First-principles data

Within r²SCAN, the Ga_Al-Cu_i complex in sapphire (aluminum(III) oxide) (charge state +1) is found to have a Bader charge of Al (one atom 0.2 Å from the defect's centre) of 2.50 e, a Bader charge of O (mean over 3 atoms 1.7 Å from the defect's centre) of -1.62 e, a Bader charge of O (mean over 3 atoms 2.1 Å from the defect's centre) of -1.64 e, a Bader charge of O (mean over 3 atoms 3.5 Å from the defect's centre) of -1.56 e, a Bader charge of O (mean over 3 atoms 3.9 Å from the defect's centre) of -1.64 e and a Bader charge of Al (one atom 4.6 Å from the defect's centre) of 2.50 e.

Within r2SCAN on r2SCAN+rVV10 geometries, a surface Al atom (bonded to 3 N, and to C of the adsorbate; 1.8 Å below the adsorbate-free surface's top heavy atom) beside reacted InMe3 (split into C2H6In (on Al and F) and CH3 (on Al)) on AlN(0001), with three F for every four top Al atoms (coverage 1.00 per nm²) (remark: the slab has an unscreened polarization field; other products may be lower) is found to have a Bader charge of Al (ground state) of 2.39 e and a Bader charge of Al (with the core hole, counting its charge) of 2.56 e.